{"formula": "Ge4Se3S", "sg": "P-1", "case": "Cr on Ge's site, an ordered alloy, on the 2i site with 1 S + 2 Se neighbours at a mean 2.53 Å", "xc": "r²SCAN+rVV10 with HSE06 band edges", "remark": "less sure for a partly filled d or f shell; this method missed its lab check", "(+1/0) CTL above the VBM [eV]": 0.24, "(+1/0) CTL below the CBM [eV]": 1.21, "(0/-1) CTL above the VBM [eV]": 1.14, "(0/-1) CTL below the CBM [eV]": 0.31}
{"formula": "CH₃CH₂CH₃/Ir(100) adsorption system", "xc": "RPBE//rev-vdW-DF2", "remark": "the same calculation in rev-vdW-DF2 missed its lab check", "E_ads (negative if bound) [eV]": 0.21, "formation energy with CH₄(g) and H₂(g) as reference states [eV]": 1.81}
{"formula": "clausthalite (PbSe)", "case": "interstitial tantalum atom (Taᵢ)", "xc": "DD-RSH-CAM", "remark": "a lower state may be missing; spin-orbit coupling matters here, and is left out; a less sure level; may be too deep; less sure for a partly filled d or f shell; an unsure finite-size correction; this method missed its lab check", "(+5/+4) CTL above the VBM [eV]": 0.50, "(+5/+4) CTL below the CBM [eV]": 0.03}
{"formula": "wurtzite ZnO", "sg": "P6₃mc", "case": "tin atom occupying a zinc lattice site paired with an interstitial hydrogen atom (Sn_{Zn}–Hᵢ), net spin 0 μB at charge +3 and 1 μB at charge +2, in a metastable form at charge +3", "xc": "DD-r²SCAN", "remark": "one charge is never the lowest (negative U); the pair isn't bound at some charges", "(+3/+2) CTL above the VBM [eV]": 2.10, "(+3/+2) CTL below the CBM [eV]": 1.25}
{"formula": "near-interface N vacancy in SiO₂/GaN(1-100)", "case": "6.2 Å into the GaN from interface 1, at a site bonded to 4 Ga", "xc": "r2SCAN", "remark": "one site in one model; one charge is only metastable; the same calculation in HSE06 missed its lab check", "E(+3/+2) − EV, with EV of GaN [eV]": -0.10, "E(+3/+1) − EV, with EV of GaN [eV]": -0.10, "E(+2/+1) − EV, with EV of GaN [eV]": -0.11, "E(0/-1) − EV, with EV of GaN [eV]": 2.50}
{"formula": "GaN:B (P63mc, [B] = 2.7×10²¹ cm⁻³, 6.25% of Ga sites)", "case": "periodic array of neutral dopants, at the undoped r2SCAN lattice, no spin-orbit coupling", "xc": "HSE06 on r²SCAN geometries", "remark": "not checked against measurements", "CB group velocity divided by that of the pristine host, corrected for supercell folding and taken at the level one electron per impurity atom would reach": 0.87, "conduction-band spectral weight after unfolding, at the energy one electron per impurity atom would reach [%]": 74, "B character of the conduction band at the Fermi level corresponding to one electron per dopant [%]": 5.4, "site-projected conduction-band weight (replaced atom, before doping, at the level reached with one electron per dopant) [%]": 2.1}
{"formula": "Ru atom inserted into amorphous GeSe", "case": "mean over cells' lowest sites", "xc": "r2SCAN", "remark": "not checked against measurements; a learned potential made the glass; a charge between them is left out, as it didn't stay on the guest", "(+2/0) CTL above the VBM [eV]": 0.19}
{"formula": "unsaturated bond on a Ga atom bonded to three N atoms, close to the interface of SiO₂ on the polar faces of Al₀.₂₅Ga₀.₇₅N", "case": "0.6 Å into the Al0.25Ga0.75N from interface 1, the metal face, (0001), of Al0.25Ga0.75N against SiO2, total charge 0, reaction: among the atoms of Ga-H + HF, a step that breaks Ga-H and F-H and forms Al-F and H-H", "xc": "HISS", "remark": "one path at one site in one model; an end point may not be fully relaxed; not checked against measurements", "final-state energy relative to the isolated neutral passivated site and gas-phase HF [eV]": -1.12}